Simulation summary

## platinum (Pt) (No. 225)
LDA (VWN) results
density of states within about 0.2 eV of the Fermi level: 1.768 states/eV per atom
mean Fermi velocity: 4.383 10⁵ m/s

## Cr2AgSe4 (No. 227), ↑↑ spin arrangement
BEEF-vdW results
net magnetic moment: 0.75 μB/atom

## Fe6InSb (No. 123)
LDA results
volume: 12.6 Å³/atom

## Mn3NiAl4 (No. 12)
PET-OMat-S (machine-learned potential) results
remark: doubtful: it relaxed to a cell whose proportions differ from the given one's by over 8%
elastic Debye temperature: 477.1 K